Simulation summary

Compound	Space group	Theory	Energy of mixing from Mg4Ta2O9 and Mg4Nb2O9 in the P-3c1 structure [meV/atom]
Mg4TaNbO9	P3c1, No. 158	r2SCAN meta-GGA	-0.558